DFT results

[PBE] SrAcSn2O6 (Imm2): formation energy = -2.24 eV/atom
[r2SCAN] L21 Ni2CuSn: density = 9.61 g/cm³, energy above competing phases = 39 meV/atom, cohesive energy = 4.21 eV/atom, states at Fermi level = 0.51 per eV per atom